First-principles data

| Formula | Space group | Case | Functional | Remark | Result | experimental value |
|---|---|---|---|---|---|---|
| Cu4SnP10 | R3m | vacant P site, site 9b at 0.17 0.83 0.33 | r2SCAN with HSE06 band edges | - | (0/+) charge transition level above the VBM 0.86 eV; (0/+) charge transition level below the CBM 0.19 eV; (-/0) charge transition level above the VBM 0.99 eV; (-/0) charge transition level below the CBM 0.06 eV | - |
| LiBa2GaS4 | P21/m | (001) surface plane, top layer Ba, then S | r2SCAN+rVV10 | - | surface energy γ 0.68 J m⁻² | - |
| Dy4MgRh | F-43m | (100) surface plane, top layer 2 Rh, then 2 Dy | r²SCAN | - | E_vac − EF 3.36 eV | - |
| 4H-germanium | P63/mmc | Li interstitial defect | r2SCAN with HSE06 band edges | - | (0/+) charge transition level above the VBM 0.56 eV; (0/+) charge transition level below the CBM 0.01 eV | Ge (Fd-3m): defect level below the conduction band = 0.0093 eV (for Li, donor, interstitial, dilute limit), defect level below the conduction band = 0.0093 eV (for Li, donor, interstitial) |
| TeSeO4 | Cc | N substitutional on O, site 4a at 0.19 0.39 0.18, in the growth that favours it most | r2SCAN with HSE06 band edges | further charges may be stable | defect formation energy ΔHD,q (q = +1, EF = EV) 3.17 eV; defect formation energy ΔHD,q (q = 0, EF = EV) 4.20 eV; defect formation energy ΔHD,q (q = -1, EF = EV) 5.09 eV | - |
| Cs2PtCl4 | P4/mmm | (100) surface, ending in half a plane of Cs over 2 Cl, from the bulk band edges | HSE06 | - | E_vac − E_CBM 1.50 eV | - |
| wurtzite AlN | P63mc | S on N's site next to Ti on Al's site | HSE06 | - | (+/2+) charge transition level above the VBM 2.57 eV; (+/2+) charge transition level below the CBM 3.03 eV; (0/+) charge transition level above the VBM 4.01 eV; (0/+) charge transition level below the CBM 1.58 eV | - |
| Ag2CdSnSe3S | Cm | vacant Sn site, in the growth that favours it most | r2SCAN+rVV10 with HSE06 band edges | - | formation energy (EF = Eg/2) 2.44 eV | - |
| Nb2S9 | P-1 | Nb vacancy, site 2i at 0.41 0.4 0.36 | r2SCAN+rVV10 with HSE06 band edges | further charges may be stable; From another starting structure this defect rearranged the whole cell, so a lower form exists, its energies are upper limits, and its levels may be wrong | number of unpaired spins in charge state +1 0.00; number of unpaired spins in charge state -1 0.00; number of unpaired spins in charge state -2 1 | - |
| Pr3TiSb5 | P63/mcm | (10-11) surface, ending in half a plane of TiSb2 over Pr | r2SCAN+rVV10 | - | surface energy γ 0.97 J m⁻² | - |
| ordered zinc blende SiGe | - | Co diffusing interstitially, q=+1, unpaired electrons: 2 | RPA+ on r2SCAN's orbitals | - | E_mig for diffusion in three dimensions 0.65 eV | - |
| LaBi3Se6 | P21/m | Fe substitutional on La, in the growth that favours it most | r2SCAN+rVV10 with HSE06 band edges | - | defect formation energy ΔHD,q (q = +1, EF = EV) 1.80 eV; defect formation energy ΔHD,q (q = 0, EF = EV) 1.65 eV; defect formation energy ΔHD,q (q = -1, EF = EV) 2.06 eV; defect formation energy ΔHD,q (q = -2, EF = EV) 3.52 eV | - |
| tetragonal yttrium digermanate | - | - | r²SCAN | - | formation energy -2.85 eV per atom | - |
| ScB4 | P4/mbm | (110) surface plane, top layer a half layer of Sc2B2, then B | r²SCAN | - | E_vac − EF 3.42 eV | - |
| γ-manganese tetraphosphide | - | vacant P site, site 4a at 0.29 0.06 0.52 | r2SCAN with HSE06 band edges | further charges may be stable | ZPL (h⁺ capture at q = -1) 1.01 eV; Franck–Condon shift for hole capture at charge -1 0.11 eV; average phonon energy ⟨ħω⟩ for hole trapping at a defect of charge -1 36 meV; lower-bound estimate of the Huang–Rhys parameter S for hole trapping in charge state -1 3.0; classical barrier ΔEb for non-radiative hole capture in the -1 charge state 1.89 eV; PL band maximum ħω_max for radiative capture of a VBM hole in charge state -1 0.90 eV | - |
| Ba3SrO4 | Cmmm | native Ba interstitial | r2SCAN with HSE06 band edges | further charges may be stable | (0/+) charge transition level above the VBM 3.40 eV; (0/+) charge transition level below the CBM 0.00 eV | - |